crystal, space group, system, functional, remark, result
one Mn atom adsorbed on the Ru(0001) slab with an applied equibiaxial tensile strain of 3%, -, -, r2SCAN+rVV10, -, energy in the hcp hollow less that in the fcc hollow -0.196 eV
"adsorbed C2H4 on a hydroxylated monoclinic HfO2(-111) slab with 2.3 terminal OH, 2.3 bridging OH and 2.3 H2O per square nanometre", -, "coverage 0.76 per nm², intact", r2SCAN+rVV10, not checked against measurements, adsorption energy (negative if bound) -0.46 eV
the reaction CoCp(CO)2* → Co(cyclo[CCHCHCHCH])(CO)2* + H* on Si-terminated CoSi2(111) precovered with 6.1 I per nm², -, 1.49 nm² cell, harmonic transition-state theory on RPBE//rev-vdW-DF2, "the layer rearranges into a higher form than its reference, and a lower one may exist; the search may have missed a lower arrangement of the layer; may be too fast, as any rise to the separated fragments isn't counted", "log10 of the reaction probability per collision from the gas (300 °C, if the layer doesn't block it) -34.8"
subsurface H interstitial at the Ir(211) stepped surface, -, "the most weakly bound atom of an adsorbed layer of 15.1 H atoms/nm² (11 per cell), with the others left on the surface, most stable site 2.15 to 4.3 Å deep", r2SCAN+rVV10 on rescaled rev-vdW-DF2 geometries, the same calculation in rev-vdW-DF2 missed its lab check on pure metals, energy relative to H on the surface 1.57 eV
reactant complex for gas-phase abstraction from Ga(C2H5)3 by CF3 to give Ga(C2H4)(C2H5)2 and CHF3, -, doublet, ωB97M-V//ωB97X-D3(BJ), not checked against measurements, enthalpy at 298 K relative to the separated reactants -12.6 kJ/mol
"Si0.5Ge0.5(100)-(2×1), with one H on each dimer atom", -, "C atom (in C2H6Al; bonded to 3 H and Al; one of 2 alike) of the adsorbed product of the step Si-H* + AlMe3 → Si-AlMe2* + CH4, coverage 0.82 per nm²", HSE06 ΔSCF on r2SCAN+rVV10 geometries, not checked against measurements; one random arrangement of the alloy; the product may have lower forms, core-level C 1s binding-energy shift (relative to C bonded to 3 H and Al in gaseous AlMe3) -0.96 eV
"hydroxylated α-Al2O3(0001), with 15.3 bridging OH per nm²", -, "band of the antisymmetric C-H stretch of CH3 bonded to Si (6 modes per cell) at the reacting site before the step O-SiMe3* + ZnEt2 → O-ZnEt* + SiMe3Et (earlier: SiMe3(NMe2) binds at O-H and loses NMe2 as HNMe2), 1.4 nm² cell", rev-vdW-DF2, -, mean length of the stretching bonds 1.104 Å
the aqueous cleavage of the Ga-N bond of Ga(OH)2(H2O)-NHGa(OH)2(H2O) (a cluster model of GaN) by F⁻, -, "3 further explicit waters, etchant at 1 mol/L, a path on which the metal first binds the new group", r2SCAN-D4/SMD//B3LYP-D4, "this method missed its lab check; includes the metal's uptake of water; the metal may hold too few waters; forms with a further bridge, which can be much lower, were left out", "Gibbs energy of the first transition state relative to the separated reactants (Ga-F forms, 25 °C) 7.7 kJ/mol"
reaction Mo((CH3)3CN)2(N(CH3)2)2(NH3)* → Mo((CH3)3CN)2(N(CH3)2)2(NH2)* + H* on Mo/N-terminated β-Mo2N(001), -, -, harmonic transition-state theory on RPBE//rev-vdW-DF2, a much lower path may exist, "log10 of the backward rate constant in s⁻¹ (300 °C, per site at unit coverages) -4.3"
amorphous In-Ga-Zn oxide (In:Ga:Zn = 3:1:1), -, "O atom (bonded to 1 In and 2 Zn; 3.04 Å from the defect) at interstitial H (charge +1; as a hydroxyl; nearest metals In at 2.6 Å, In at 2.6 Å, In at 2.6 Å, Ga at 2.7 Å and In at 2.8 Å)", r2SCAN, such values missed their lab check; a learned potential made the glass; includes a lasting rearrangement of the glass, quadrupole coupling C_Q of ¹⁷O 5.48 MHz; field-gradient asymmetry η 0.15
a-InZnO (In:Zn = 2:1), -, "O atom (neighbours Zn at 2.07 Å (which has 4 O), In at 2.14 Å (6 O), In at 2.18 Å (5 O), In at 2.25 Å (5 O)), defect-free, quenched sample 3, 1 eV broadening, energy scale calibrated to ZnO's measured peak", r2SCAN with a full core hole, not checked against measurements; a learned potential made the glass, peak cross-section of the O K-edge absorption (1st of 3 peaks) 1.23 Mb; peak cross-section of the O K-edge absorption (2nd of 3 peaks) 0.59 Mb; peak cross-section of the O K-edge absorption (3rd of 3 peaks) 0.49 Mb
4H-SiC, P63mc, "Sc on Si's site next to interstitial O, 4H polytype, charge +1, C1 but nearly Cs symmetry, atom: the defect's O, with 1 C, 1 Si and 1 Sc as neighbours", r2SCAN, the ground state's spin is unsure, "on-site force constant (stiffest axis, with all other atoms held) 48.9 eV/Å²; on-site force constant (middle axis, with all other atoms held) 21.1 eV/Å²; on-site force constant (softest axis, with all other atoms held) 4.39 eV/Å²"
bare (110)-oriented tantalum surface, -, "Si atom (in H3NSi3; bonded to H and N, and to 2 Ta of the surface) of reacted trisilylamine (split into H3NSi3 (on Ta) and 6 × H (on Ta)), coverage 0.81 per nm²", RPBE ΔSCF on r2SCAN+rVV10 geometries, not checked against measurements; other products may be lower, "core-level Si 2p3/2 binding-energy shift (relative to Si bonded to 3 H and N in gaseous SiH3(NSi2H6), after adding the adsorbate-free surface's work function) -2.92 eV"
the reaction Al(CH3)2ClI* → Al(CH3)ClI* + CH3* on Al-terminated D023-ZrAl3(110), -, -, RPBE//rev-vdW-DF2, this method puts whole depositions too far uphill, reaction energy (each species adsorbed separately) -0.27 eV
diamond cubic Si, Fd-3m, "Ge on Si's site next to Zn on Si's site, net spin 2 μB at charge 0 and 1 μB at charge -1", DD-r2SCAN, the spin is unsure; such values missed their lab check, "effective phonon energy (charge 0, along the 0/-1 configuration coordinate) 23 meV; relaxation energy (charge -1, from the geometry of charge 0) 0.11 eV; Huang Rhys factor (charge -1, from the geometry of charge 0) 4.2; effective phonon energy (charge -1, along the 0/-1 configuration coordinate) 26 meV; emission width at 0 K (electron capture at charge 0) 0.10 eV"
attack of an F⁻ ion on GeH(GeH3)F–H (a cluster mimicking germanium) with Ge–H bond cleavage under aqueous conditions, -, "3 further explicit waters, etchant at 1 mol/L, an alternative to the lowest path found, direct path with no adduct", ωB97M-V/SMD//B3LYP-D4, this method missed its lab check; ωB97M-V's barriers for Ge and SiGe are far above those from measured etch rates, Gibbs energy barrier at 25 °C (largest rise from the reactants or any minimum reached first) 166.9 kJ/mol
normal-density amorphous SiO2 generated by bond switching, -, one Xe atom, r2SCAN on r2SCAN+rVV10 geometries, not checked against measurements; the glass is a bond-switching model, "solution energy at the lowest site (from the free gas, negative if bound, median over 5 cells) 0.08 eV"
CaTiO3 perovskite with 2 Na on Ca sites and 1 oxygen vacancy per 8 f.u., -, "lowest arrangement found, stress-free, space group P1, pseudocubic axes a ≤ b ≤ c, single domain at 0 K and fixed strain", r2SCAN+rVV10 with PBEsol's Born charges and ε∞, "this method missed its lab check; the perovskite cell's tilts and polarity may come from its cation order; seems to include a switch that may be irreversible; the cell is polar, so this may be a frozen ferroelectric's response; its force constants are noisier than usual; r2SCAN+rVV10 overestimates undoped CaTiO3's permittivity", "polarization induced by 1 MV/cm (along c, in the softer sense) 17.21 μC/cm²; energy density stored at 1 MV/cm (along c, in the softer sense) 3.99 J/cm³"
LiF (100), -, "ligand transfer F* + Al(C2H5)3 → C2H5* + AlF(C2H5)2, which hands C2H5 to a top Li atom (originally bonded to 5 F), 1.18 nm² cell", RPBE//r2SCAN+rVV10, not checked against measurements, "adsorption energy before reaction (negative if bound) 0.06 eV; reaction energy (from the separated reactants to the separated products) 1.76 eV; reaction energy (from the separated reactants to the adsorbed products, before desorption) 1.87 eV; desorption energy of the gaseous product -0.11 eV"
tetragonal (P42/nmc) phase of Hf0.5Zr0.5O2 with cation-site Ta on 12.5% of cation sites and anion-site N on 6.25% of anion sites, -, "stress-free, one quasi-random Hf14Zr14Ta4O60N4 cell", PBEsol, "not checked against measurements; the tetragonal cell is distorted, and is tetragonal only on average", mean optical permittivity 5.69
a single Pd adatom at a B step (with a triangular microfacet) of Cu(111), -, -, transition-state theory on RPBE with r2SCAN+rVV10's prefactor, "the same calculation in r2SCAN+rVV10 missed its lab check on barriers; only a scale, as the barrier is under 3 kT", rate per path of hopping on the terrace (25 °C) 3.9e+11 s⁻¹; rate per path of hopping on the terrace (100 °C) 5.3e+11 s⁻¹; rate per path of hopping on the terrace (250 °C) 7.5e+11 s⁻¹; rate per path of hopping on the terrace (400 °C) 9.1e+11 s⁻¹
PtAl2, Fm-3m, "B trapped at a vacancy of Al, B next to 3 Pt and 3 Al", r2SCAN, "rough, from a coarse k-mesh", relaxation volume -6.6 Å³
gaseous TaCl3(OiPr)2, -, name: trichlorodiisopropoxotantalum, ωB97X-D3(BJ), -, largest Cl-Ta-O angle 122 degrees; O-Ta-O angle 117 degrees
yttrium-doped GaAs (F-43m) with a dopant concentration of 3.4×10²⁰ atoms/cm³ (1.56% of the gallium replaced), -, "periodic array of neutral dopants, at the undoped r2SCAN lattice, no spin-orbit coupling", TASK on r2SCAN geometries, the same calculation in HSE06 missed its lab check, theoretical change in the band gap on doping (between the host-like band edges) 0.040 eV